compound	functional	result
chemisorbed oxygen on Pt(111)	the mean of r2SCAN and BEEF-vdW	ΔE_ads(O, θ = 1/4 ML) -1.06 eV; differential adsorption energy of oxygen on going from 1/4 to 1/2 monolayer -0.527 eV; ΔE_ads(O, 1/2 → 1 ML) 0.598 eV; change in work function at a coverage of 1/4 monolayer 0.12 eV; wavenumber of the perpendicular mode of adsorbed O at 1/4 ML 461 cm^-1; energy of interchanging the first and second layers of the O-covered surface 0.00 eV atom⁻¹
Se substituting for Si in atomic plane 5 of the interface between amorphous Ti0.33(Si,Ge)0.67 and Si0.5Ge0.5 (site 1, coordinated by 1 Ge and 3 Si, sample 4)	HSE06+SOC	segregation energy relative to the bulk -0.214 eV; electron barrier height shift -0.629 eV
Ga for Si in plane 2 (site 1, with 4 Si as neighbours) at a contact of amorphous Ti0.33Si0.67 on Si, sample 1	r2SCAN (VASP, relaxed)	segregation energy relative to the bulk -0.626 eV; electron barrier height shift 0.201 eV; change in volume relative to the undoped structure 0.293 Å^3
a Σ17(410) grain boundary in Cu with C in hole 1 and O for its roomy atom and its tight atom taken out	PET-MAD (a learned potential)	average segregation energy per defect -0.646 eV; GB expansion eGB 1.23 Å
P hopping along Si²⁺-O-Si³⁺ at a Si(001)/SiO2 interface, model B (across 24: Si-O-Si 152°)	r2SCAN (CP2K, relaxed)	E_form vs. the atom in crystalline Si 2.86 eV; net energy change on hopping 0.165 eV; migration barrier height ΔEm 0.804 eV
selenium dopant replacing silicon at film site 4, next to 6 Ti and 1 Si atoms, in sample 6 of an amorphous Ti0.50Si0.50 contact to silicon	a tunnelling model on r2SCAN (VASP, unrelaxed)	log₁₀(ρc in Ω·cm²) -9.37
phosphorus substituted for silicon at site 3 (next to 1 Ge and 3 Si) in atomic plane 5 of wide sample 3 of an amorphous Ti0.50(Si,Ge)0.50 contact on Si0.5Ge0.5	HSE06 (VASP, unrelaxed)	segregation energy relative to the bulk -0.796 eV; electron barrier height shift -0.490 eV
oxygen on a monolayer of Pt on Au(111) at -3% strain	BEEF-vdW (Quantum ESPRESSO)	ΔE_ads(O, θ = 1/4 ML) -1.18 eV; differential adsorption energy of oxygen on going from 1/4 to 1/2 monolayer -0.471 eV; ΔE_ads(O, 1/2 → 1 ML) 0.748 eV; change in work function at a coverage of 1/4 monolayer -0.12 eV; wavenumber of the perpendicular mode of adsorbed O at 1/4 ML 431 cm^-1
Ge-site S at the junction of amorphous Ti0.50Ge0.50 with Ge (sample no. 3, layer 1, site no. 1, local environment: 1 Ti, 4 Ge)	PET-MAD (a learned potential, unrelaxed)	segregation energy relative to the bulk -1.11 eV
O/Re(1 ML)/Os/Pt(111) (ε = +2%)	the mean of r2SCAN and BEEF-vdW	ΔE_ads(O, θ = 1/4 ML) -3.72 eV; differential adsorption energy of oxygen on going from 1/4 to 1/2 monolayer -3.60 eV; ΔE_ads(O, 1/2 → 1 ML) -3.28 eV; change in work function at a coverage of 1/4 monolayer -0.10 eV; energy of interchanging the first and second layers of the O-covered surface 0.18 eV atom⁻¹
oxygen adlayer on a Be(0001) slab strained by -0.8%	r2SCAN (VASP, free layers: 2, k points: 12, layers: 4)	ΔE_ads(O, θ = 1/4 ML) -3.96 eV; differential adsorption energy of oxygen on going from 1/4 to 1/2 monolayer -3.79 eV; ΔE_ads(O, 1/2 → 1 ML) -1.46 eV; wavenumber of the perpendicular mode of adsorbed O at 1/4 ML 510 cm^-1
In for Si in plane 5 (site 1, with 4 Si as neighbours) at a contact of amorphous Ni0.50Si0.50 on Si, sample 4	r2SCAN (VASP, relaxed, spin orbit: False)	segregation energy relative to the bulk -0.0242 eV; electron barrier height shift 0.332 eV; change in volume relative to the undoped structure 6.31 Å^3
lithium diffusion via Si⁰–Si²⁺–O at the +8.0% strained Si(001)/SiO2 interface (model A, entry 20, d(Si–Si) = 2.36 Å, ∠Si–O–Si = 139°) for charge q = +1	HSE06 (VASP, on a learned potential's structure)	net energy change on hopping -0.736 eV; migration barrier height ΔEm 0.0735 eV
Ru (31-40) grain boundary with interstitial S at site 1 and substitutional O at the loose site	PET-MAD (a learned potential)	average segregation energy per defect -0.564 eV; GB energy 1.12 J/m^2; GB expansion eGB 0.878 Å
substitutional Al on Si site 1 of plane 2, with 4 Si nearest neighbors, in sample 1 of an amorphous Zr0.50Si0.50 contact to Si	r2SCAN (VASP, relaxed)	segregation energy relative to the bulk -0.936 eV; electron barrier height shift 0.201 eV; change in volume relative to the undoped structure -2.50 Å^3
O2/Co(0001) (clean surface, strain ε = +6%)	r2SCAN (VASP)	barrier to O2 dissociation 0.00 eV; ΔE for dissociative adsorption of O2 -5.92 eV; work function prior to adsorption of O2 4.55 eV
O jump along Si(0)-Si(2+)-O in SiO2/Si(001) interface model B (entry 35, Si-Si distance 2.42 Å, Si-O-Si angle 145°) at a strain of +2.0%	r2SCAN (VASP, on a learned potential's structure)	net energy change on hopping 6.16 eV; migration barrier height ΔEm 6.30 eV
Mo Σ3(112) GB with S (site 1) and O (site 2) interstitials in a 3× supercell	PET-MAD (a learned potential)	average segregation energy per defect -0.65 eV; GB expansion eGB 0.555 Å
B hopping along O-Si⁴⁺-NH(for O) at a thick rough Si(001)/SiO2 interface, model C (around 25: Si-O-Si 136° and 142°) at -2.0% strain with charge +1	PET-MAD (a learned potential)	net energy change on hopping -0.862 eV; migration barrier height ΔEm 2.02 eV
B for Si in plane 5 (site 1, with 1 Ge and 3 Si as neighbours) at a contact of amorphous Ti0.33(Si,Ge)0.67 on Si0.5Ge0.5, sample 4	r2SCAN (VASP, relaxed)	segregation energy relative to the bulk -0.284 eV; electron barrier height shift 0.962 eV; change in volume relative to the undoped structure -11.4 Å^3
Sn for Si in plane 4 (site 6, with 4 Si as neighbours) at a contact of amorphous Ti0.50Si0.50 on Si, wide sample 6	r2SCAN (VASP, relaxed)	segregation energy relative to the bulk -0.08 eV; electron barrier height shift -0.0146 eV; change in volume relative to the undoped structure 7.20 Å^3
Sb making the Si(0)-Si(+3)-O diffusion jump at the (110)-oriented Si/SiO2 boundary subjected to -1.2% strain (structural model A, entry no. 43: 2.37 Å Si-Si bond, 145° Si-O-Si angle)	r2SCAN (CP2K, relaxed)	net energy change on hopping 0.805 eV; migration barrier height ΔEm 0.818 eV
a Σ5(210) grain boundary in Cu with its roomy atom taken out and S for its tight atom, in a 4-fold cell	PET-MAD (a learned potential)	average segregation energy per defect 0.0223 eV; GB expansion eGB 0.741 Å
Na hopping along Si⁰-Si²⁺-O at a Si(001)/SiO2 interface, model A (entry 10: Si-Si 2.37 Å, Si-O-Si 138°)	HSE06 (VASP, on a learned potential's structure)	E_form vs. the atom in crystalline Si -1.01 eV; migration barrier height ΔEm 0.346 eV
+7%-strained Hf(1 ML)/Sc(0001) surface with adsorbed oxygen	PET-MAD (a learned potential)	ΔE_ads(O, θ = 1/4 ML) -7.53 eV; differential adsorption energy of oxygen on going from 1/4 to 1/2 monolayer -7.09 eV; ΔE_ads(O, 1/2 → 1 ML) -6.34 eV; wavenumber of the perpendicular mode of adsorbed O at 1/4 ML 418 cm^-1
a Σ19(116) grain boundary in Rh with H in hole 1 and S in hole 3 and H for its roomy atom and P for its tight atom	r2SCAN (our DFT code, on a learned potential's structure, mesh ang: 32)	average segregation energy per defect -0.657 eV; GB energy 0.538 J/m^2
W Σ3(112) grain boundary with S substituted at the loose site	LDA (CP2K, on a learned potential's structure)	specific grain boundary resistance 2.128 fΩ m²
carbon hop along the Si(0)–Si(III)–O pathway (entry 7, Si–Si bond 2.42 Å, Si–O–Si angle 128°) at the interface between (110) silicon and SiO2 (model G, strained by -2.0%)	PET-MAD (a learned potential)	E_form vs. the atom in crystalline Si 0.812 eV; net energy change on hopping 2.96 eV
Σ13(510) Mo grain boundary with C at interstitial site 2 and C substituted at the tight site	PET-MAD (a learned potential)	average segregation energy per defect -1.85 eV; GB energy -0.654 J/m^2; GB expansion eGB 0.494 Å
Mo Σ13(320) GB with two O interstitials (sites 1 and 2)	PET-MAD (a learned potential)	average segregation energy per defect -2.10 eV; GB energy -0.188 J/m^2; GB expansion eGB 0.416 Å
Rh Σ13(320) GB with substitutional N at the small-volume site	LDA (VASP, on a learned potential's structure)	average segregation energy per defect 0.305 eV; GB energy 1.99 J/m^2
Ga for Ge in the film (site 4, with 3 Ti, 2 Ge and 2 Si as neighbours) at a contact of amorphous Ti0.33(Si,Ge)0.67 on Si0.5Ge0.5, sample 3	r2SCAN (VASP, relaxed)	segregation energy relative to the bulk -0.675 eV; electron barrier height shift 0.0943 eV; change in volume relative to the undoped structure 3.04 Å^3